{"formula": "MgRhF6", "sg": "R-3", "case": "Sb substituting for Rh, 1 in 4", "xc": "DFT-r2SCAN", "total magnetic moment per cell [μB]": 2, "largest local magnetic moment (spin contribution) [μB]": 0.424}
{"formula": "ordered Sn0.125Ge0.125Si0.75", "sg": "Pmm2, no. 25", "case": "neutral missing Sn atom (VSn), supercell size: 32 atoms, reference: pure elements", "xc": "MACE-MPA-0 (machine-learned potential)", "E_f [eV]": 1.78}
{"formula": "ordered Sn0.25Ge0.75", "sg": "I-42d, no. 122", "case": "In substituting for Sn (InSn), 1/8 substitution", "xc": "DFT-r2SCAN", "unit-cell parameter a [angstrom]": 5.905, "c-axis lattice parameter [angstrom]": 11.77, "⟨dNN⟩ (dopant site, 4-fold coordination) [angstrom]": 2.619, "ΔV_atom/V_atom [%]": -0.080}
{"formula": "β-Mn2V2O7", "xc": "PBEsol+U", "total magnetic moment per atom [μB/atom]": 0.91}
{"formula": "Pt2Te3", "sg": "R-3c, no. 167", "xc": "DFT-HSE06", "DOS within ~0.4 eV of EF [states/eV per atom]": 0.396}
{"formula": "Zr3Ti2C4N", "sg": "Imm2, no. 44", "xc": "PET-OMat-S (machine-learned potential)", "bulk modulus [GPa]": 223}
{"formula": "SrAl2Te4", "sg": "I422, no. 97", "case": "neutral missing Al atom (VAl), 28-atom simulation cell", "xc": "DFT-r2SCAN", "total magnetic moment per cell [μB]": 0.998, "largest local magnetic moment (spin contribution) [μB]": 0.213}
{"formula": "AuAlS2", "sg": "P2/c, no. 13", "case": "(010) slab, 10.6 Å thick film", "xc": "DFT-HSE06", "theoretical bandgap [eV]": 2.59}
{"formula": "cubic perovskite SrFeO3", "sg": "Pm-3m, no. 221", "case": "S substituting for O (SO), 1/24 substitution", "xc": "DFT-PBEsol", "DOS within ~0.4 eV of EF [states/eV per atom]": 0.269, "degree of spin polarisation around EF [%]": -32.23, "total magnetic moment per cell [μB]": 27.48, "largest local magnetic moment (spin contribution) [μB]": 2.724}
{"formula": "WMoS2Se2", "sg": "Pmm2, no. 25", "case": "F substituting for S (FS) (next to 1 Mo and 2 W), 1/8 substitution", "xc": "rVV10", "substitutional energy [eV]": -0.31}
{"formula": "Sn2HgBi2", "sg": "P4/mbm, no. 127", "case": "(100) slab, 8.6 Å thick film", "xc": "HSEsol+SOC", "remark": "doubtful: it includes the strain energy of another functional's geometry", "γ_surf [J/m²]": 0.33}
{"formula": "PbCN2", "sg": "Pnma", "case": "sheet, 1 layer", "xc": "rev-vdW-DF2", "electron affinity [eV]": 2.63}
{"formula": "AcPtI", "case": "two-dimensional (2D) nanosheet", "xc": "GAM", "ionization potential (IP) [eV]": 4.62}
{"formula": "K2YSbS4", "sg": "P2/m, no. 10", "case": "neutral Cu interstitial defect (Cu(i)), supercell size: 32 atoms, reference: pure elements", "xc": "DFT-PBEsol", "E_f [eV]": 1.53}
{"formula": "ThPd2Ge2", "sg": "I4/mmm, no. 139", "case": "(100) slab, 4.3 Å thick film", "xc": "MS-PBEl", "theoretical bandgap [eV]": 0.00}
{"formula": "bcc Fe", "case": "substitutional Pd impurity (PdFe), doped with 6.25% palladium", "xc": "DFT-r2SCAN", "DOS within ~0.4 eV of EF [states/eV per atom]": 0.666, "degree of spin polarisation around EF [%]": -60.21, "total magnetic moment per cell [μB]": 41.02, "largest local magnetic moment (spin contribution) [μB]": 2.897}
{"formula": "VCo", "sg": "Pm-3m, no. 221", "xc": "DFT (LDA)", "volume per atom [Å^3/atom]": 11.3}
{"formula": "VP2O7", "sg": "P1", "case": "S substituting for O (site 2 of 4), 1 in 28", "xc": "DFT-PBEsol", "remark": "doubtful: it relaxed to a cell whose proportions differ from the given one's by over 8%", "total magnetic moment per cell [μB]": 4, "largest local magnetic moment (spin contribution) [μB]": 0.733}
{"formula": "Zr2PdSi2", "sg": "Immm, no. 71", "case": "(100) slab, 3.8 Å thick film", "xc": "r2SCAN+SOC", "electron work function [eV]": 3.70}
{"formula": "Ir2Co3", "sg": "I4/mmm, no. 139", "case": "(110) slab, 3.7 Å thick film", "xc": "PBEsol+DMFT", "largest long-lived d-shell local moment in the paramagnetic state [μB]": 1.342, "maximum short-time (τ = 0) d-shell moment [μB]": 1.785, "quasiparticle mass enhancement factor m*/mb": 3.626}
{"formula": "Ba2PN3", "sg": "P-1, no. 2", "case": "(001) slab, 12.5 Å thick film", "xc": "DFT-PBEsol", "theoretical minimum direct band gap [eV]": 1.848}
{"formula": "Hf4AlC2Se", "sg": "P-6m2, no. 187", "case": "neutral missing Se atom (VSe), supercell size: 32 atoms, reference: pure elements", "xc": "DFT-HSE06", "remark": "doubtful: it includes the strain energy of another functional's geometry", "E_f [eV]": 3.71}
{"formula": "Cs3RbPd2H4", "sg": "Amm2, no. 38", "xc": "N12", "remark": "doubtful", "directional harmonic mean hole mass ⟨1/mh*⟩⁻¹ [m₀]": 3.395}
{"formula": "Mn3Fe2Co2", "sg": "R-3m, no. 166", "xc": "DFT-HSE06", "theoretical bandgap [eV]": 0.00}
{"formula": "K10PdPtAg2O4", "sg": "I4/mmm, no. 139", "xc": "DFT-PBEsol", "enthalpy of formation [eV per atom]": -0.65}
{"formula": "ordered InAs0.5Sb0.5", "sg": "I-42d, no. 122", "xc": "GAM", "stiffness matrix element C44 [GPa]": 27.72, "polycrystalline Poisson's ratio ν (Hill average)": 0.240, "theoretical Vickers hardness (Hv, empirical model) [GPa]": 3.261, "polycrystalline longitudinal elastic wave velocity vl [km/s]": 3.515, "isotropic aggregate VS [km/s]": 2.055, "Debye characteristic temperature from elastic data [K]": 208.2}
{"formula": "Hf3PtS4Se4", "sg": "Cm, no. 8", "case": "neutral missing S atom (VS) (site 1 of 4), supercell size: 24 atoms, reference: pure elements", "xc": "HSE06+D3(BJ)", "remark": "doubtful: it includes the strain energy of another functional's geometry", "E_f [eV]": 2.08}
{"formula": "SrCu2O2", "sg": "I41/amd, no. 141", "case": "Rh substituting for Cu (RhCu), 1/12 substitution", "xc": "DFT-r2SCAN", "remark": "doubtful: the cell isn't fully relaxed", "total magnetic moment per cell [μB]": 0.000, "largest local magnetic moment (spin contribution) [μB]": 0.249}
{"formula": "Co3GaAlIn2", "sg": "C2/m", "xc": "DFT-PBEsol", "total magnetic moment per atom [μB/atom]": 0.14}
{"formula": "In6GaAs2Sb5", "sg": "R3m, no. 160", "xc": "DFT-PBEsol", "polycrystalline shear modulus in the Voigt-Reuss-Hill approximation [GPa]": 21.24, "E_Hill [GPa]": 55.19, "stiffness matrix element C11 [GPa]": 76.14, "stiffness matrix element C12 [GPa]": 32.33, "stiffness matrix element C13 [GPa]": 27.09}
{"formula": "Pd4Cu5", "sg": "Immm", "case": "(010) surface, 8.0 Å film", "xc": "r2SCAN+SOC", "remark": "doubtful: it includes the strain energy of another functional's geometry", "γ_surf [J/m²]": 1.89}
{"formula": "UCo", "sg": "I213, no. 199", "case": "(110) slab, 4.4 Å thick film", "xc": "DFT-PBEsol", "remark": "doubtful", "total magnetic moment per atom [μB/atom]": 0.50}